DFT results

Task: estimate the r2SCAN+rVV10 result for Li13Mg3 in Amm2 (remark: 37% if the elements aren't told apart).
Answer: largest {hkl} Wulff area fraction 17 %

Q: What does HSEsol give for BaTa2O6 in Pbam?
A: The theoretical electronic band gap is 4.43 eV.
In experiments on BaTa2O6 (orthorhombic), the band gap is 4.1 eV.

Q: What does DFT-r2SCAN give for monazite-type SmPO4?
A: The theoretical density is 5.72 g/cm^3 and the decomposition energy ΔE_d (compound minus competing phases) is -158 meV/atom.

Task: estimate the RPBE result for the (101) surface plane of Tl2TiO3 in Pnma (remark: relaxed again into space group Cmcm, with a volume 11% larger than its try's).
Answer: H adsorption energy (RPBE) 1.00 eV

Task: estimate the DFT-r2SCAN result for the (213) surface plane of BaLa2ZnS5 in I4/mcm.
Answer: surface energy 0.68 J/m²

Task: estimate the r2SCAN+rVV10 result for YBi3S6 in P2_1/m.
Answer: shear modulus μ 19 GPa and elastic modulus 50 GPa

Q: What does derived from HSE06, and from the study of doping limits (r2SCAN, against HSE06's band edges) give for Ba3Mo2O9 in R-3c?
A: The energy difference between the n-type and p-type doping limits is 3.13 eV.

Q: What does DFT-r2SCAN give for TlMo3S3 in P6_3/m?
A: The formation energy per atom is -0.68 eV atom⁻¹.